DFT results

Formula & Symmetry & Functional & Remark & Energy of mixing from SnGe3Se4 and SnGe3S4 in the Pm structure [meV/atom] \\
\hline
SnGe$_{3}$Se$_{2}$S$_{2}$ & Pm, no. 6 & r2SCAN & doubtful: it includes the strain energy of another functional's geometry & -0.816 \\